Computed values

According to HSE06 + SOC, La3Cu3Sb4 [I-43d] has a ni(300 K) of 7.1e+15 per cm³, a ni(600 K) of 1e+18 per cm³ and a ni(900 K) of 7.2e+18 per cm³.
According to HSE06 + SOC, Ag2ZnSiTe4 [I-4] has a ni(900 K) of 6.4e+15 per cm³.
According to HSE06 + SOC, Hg2CdS3 [Cc] has a ni(600 K) of 2.2e+15 per cm³ and a ni(900 K) of 9e+16 per cm³.
According to HSE06 + SOC, Ag2CdSiTe3Se [Cm] has a ni(600 K) of 6.7e+14 per cm³ and a ni(900 K) of 4.4e+16 per cm³.
At the r2SCAN + SOC level, ZnGaAlTe4 [I-4] shows a ni(600 K) of 1.8e+14 per cm³ and a ni(900 K) of 2.2e+16 per cm³.
According to r2SCAN + SOC, CuMgInTe3 [Cm] (remark: The undoped crystal's own electrons and holes change the coefficient by 10 μV/K or more up to 10¹⁸ per cm³ at 900 K, and the second set's often at heavier doping and lower temperature too. Those values hang on the gap, and on giving electrons and holes the same relaxation time. r2SCAN usually makes a gap too narrow. HSE06 gives these bands a gap of 1.24 eV) has a ni(600 K) of 1.1e+16 per cm³ and a ni(900 K) of 3.6e+17 per cm³.
At the r2SCAN + SOC level, SiSe [Cmc2_1] (remark: The undoped crystal's own electrons and holes change the coefficient by 10 μV/K or more up to 10¹⁸ per cm³ at 600 K and up to 10¹⁹ at 900 K, and the second set's often at heavier doping and lower temperature too. Those values, of which some even have their sign reversed, hang on the gap, and on giving electrons and holes the same relaxation time. r2SCAN usually makes a gap too narrow. HSE06 gives these bands a gap of 1.01 eV) shows a ni(300 K) of 1.5e+14 per cm³, a ni(600 K) of 1.8e+17 per cm³ and a ni(900 K) of 2.4e+18 per cm³.
At the r2SCAN + SOC level, CuHg2BSe4 [I-4] (remark: The undoped crystal's own electrons and holes change the coefficient by 10 μV/K or more up to 10¹⁹ per cm³ at 300 K, up to 10²⁰ at 600 K and up to 10²⁰ at 900 K, and the second set's often at heavier doping and lower temperature too. Those values, of which some even have their sign reversed, hang on the gap, and on giving electrons and holes the same relaxation time. r2SCAN usually makes a gap too narrow) shows a ni(300 K) of 6.5e+17 per cm³, a ni(600 K) of 3.8e+18 per cm³ and a ni(900 K) of 1.3e+19 per cm³.
According to r2SCAN + SOC, HgGaSbTe [R3m] (remark: The undoped crystal's own electrons and holes change the coefficient by 10 μV/K or more up to 10¹⁸ per cm³ at 300 K, up to 10¹⁹ at 600 K and up to 10²⁰ at 900 K, and the second set's often at heavier doping and lower temperature too. Those values, of which some even have their sign reversed, hang on the gap, and on giving electrons and holes the same relaxation time. r2SCAN can close a real gap. HSE06 gives these bands a gap of 0.01 eV) has a ni(300 K) of 7.3e+17 per cm³, a ni(600 K) of 3.4e+18 per cm³ and a ni(900 K) of 9.7e+18 per cm³.
At the r2SCAN + SOC level, SiP [R-3m] (remark: The undoped crystal's own electrons and holes change the coefficient by 10 μV/K or more up to 10¹⁸ per cm³ at 600 K and up to 10¹⁹ at 900 K, and the second set's often at heavier doping and lower temperature too. Those values hang on the gap, and on giving electrons and holes the same relaxation time. r2SCAN usually makes a gap too narrow. HSE06 gives these bands a gap of 1.09 eV) shows a ni(600 K) of 8.1e+16 per cm³ and a ni(900 K) of 1.6e+18 per cm³.
At the HSE06 + SOC level, AuAlTe [C2/m] shows a ni(300 K) of 2e+20 per cm³, a ni(600 K) of 2.2e+20 per cm³ and a ni(900 K) of 2.6e+20 per cm³.
According to r2SCAN + SOC, tetragonal PtO (remark: The undoped crystal's own electrons and holes change the coefficient by 10 μV/K or more up to 10²⁰ per cm³ at 300 K, up to 10²¹ at 600 K and up to 10²¹ at 900 K, and the second set's often at heavier doping and lower temperature too. Those values hang on the overlap, and on giving electrons and holes the same relaxation time. r2SCAN can close a real gap) has a ni(300 K) of 1.2e+20 per cm³, a ni(600 K) of 2.6e+20 per cm³ and a ni(900 K) of 4.6e+20 per cm³.
At the r2SCAN + SOC level, MgHgTe2 [Pmn2_1] (remark: The undoped crystal's own electrons and holes change the coefficient by 10 μV/K or more up to 10¹⁸ per cm³ at 900 K, and the second set's often at heavier doping and lower temperature too. Those values hang on the gap, and on giving electrons and holes the same relaxation time. r2SCAN usually makes a gap too narrow. HSE06 gives these bands a gap of 1.14 eV) shows a ni(600 K) of 4e+15 per cm³ and a ni(900 K) of 1.3e+17 per cm³.
At the HSE06 + SOC level, ZnSnAsP [I212121] shows a ni(600 K) of 1.4e+14 per cm³ and a ni(900 K) of 1.3e+16 per cm³.
At the r2SCAN + SOC level, Zr3Pt4Sb4 [I-42m] (remark: The undoped crystal's own electrons and holes change the coefficient by 10 μV/K or more up to 10¹⁸ per cm³ at 900 K, and the second set's often at heavier doping and lower temperature too. Those values hang on the gap, and on giving electrons and holes the same relaxation time. HSE06 gives these bands a gap of 1.31 eV) shows a ni(600 K) of 2.5e+15 per cm³ and a ni(900 K) of 2.1e+17 per cm³.
According to HSE06 + SOC, CaTiN2 [Pmmn] has a ni(900 K) of 7.3e+14 per cm³.
According to r2SCAN + SOC, Ca6Te5Se [C2/m] has a ni(900 K) of 2e+15 per cm³.
According to r2SCAN + SOC, BaAuTeF [P4/nmm] (remark: The undoped crystal's own electrons and holes change the coefficient by 10 μV/K or more up to 10¹⁸ per cm³ at 900 K, and the second set's often at heavier doping and lower temperature too. Those values hang on the gap, and on giving electrons and holes the same relaxation time. r2SCAN usually makes a gap too narrow. HSE06 gives these bands a gap of 1.33 eV) has a ni(600 K) of 1.8e+16 per cm³ and a ni(900 K) of 5.1e+17 per cm³.
According to r2SCAN + SOC, In2GeSe [I-42d] (remark: The undoped crystal's own electrons and holes change the coefficient by 10 μV/K or more up to 10¹⁸ per cm³ at 300 K, up to 10¹⁹ at 600 K and up to 10²⁰ at 900 K, and the second set's often at heavier doping and lower temperature too. Those values, of which some even have their sign reversed, hang on the gap, and on giving electrons and holes the same relaxation time. r2SCAN usually makes a gap too narrow. HSE06 gives these bands a gap of 0.43 eV) has a ni(300 K) of 6.5e+16 per cm³, a ni(600 K) of 9.9e+17 per cm³ and a ni(900 K) of 3.7e+18 per cm³.
According to r2SCAN + SOC, Lu2CCl2 [R-3m] (remark: The undoped crystal's own electrons and holes change the coefficient by 10 μV/K or more up to 10¹⁹ per cm³ at 900 K, and the second set's often at heavier doping and lower temperature too. Those values hang on the gap, and on giving electrons and holes the same relaxation time. r2SCAN usually makes a gap too narrow. HSE06 gives these bands a gap of 1.68 eV) has a ni(600 K) of 5.5e+15 per cm³ and a ni(900 K) of 4.2e+17 per cm³.
According to r2SCAN + SOC, GeAs2Se4 [R-3m] (remark: The undoped crystal's own electrons and holes change the coefficient by 10 μV/K or more up to 10¹⁸ per cm³ at 600 K and up to 10¹⁹ at 900 K, and the second set's often at heavier doping and lower temperature too. Those values hang on the gap, and on giving electrons and holes the same relaxation time. r2SCAN usually makes a gap too narrow. HSE06 gives these bands a gap of 0.75 eV) has a ni(300 K) of 3.1e+14 per cm³, a ni(600 K) of 3.5e+17 per cm³ and a ni(900 K) of 5.3e+18 per cm³.
At the r2SCAN + SOC level, TiGeTe6 [C2/m] (remark: The undoped crystal's own electrons and holes change the coefficient by 10 μV/K or more up to 10¹⁹ per cm³ at 600 K and up to 10²⁰ at 900 K, and the second set's often at heavier doping and lower temperature too. Those values, of which some even have their sign reversed, hang on the gap, and on giving electrons and holes the same relaxation time. r2SCAN usually makes a gap too narrow. HSE06 gives these bands a gap of 0.48 eV) shows a ni(300 K) of 3.8e+16 per cm³, a ni(600 K) of 3.7e+18 per cm³ and a ni(900 K) of 2.5e+19 per cm³.
According to r2SCAN + SOC, Mg2Ge2As3P [C2] has a ni(900 K) of 1.1e+16 per cm³.
At the HSE level, SmCuSn [P63mc] shows a ni(300 K) of 3.6e+20 per cm³, a ni(600 K) of 3.8e+20 per cm³ and a ni(900 K) of 4.2e+20 per cm³.